DFT results

Na2NiTe2 [Cmc21], gap: own, wavelength: 2000, thickness: 500; r2SCAN with independent particles and r2SCAN's gap, at 2000 nm; refractive index at 2000 nm: 3.25; birefringence at 2000 nm: 1.048